First-principles data

PET-OMAD-S (machine-learned potential) predicts that 2H-Ag (-2.4% biaxial strain parallel to (0001)) has a lowest zone-center optical phonon frequency (negative if imaginary) of 68.07 1/cm.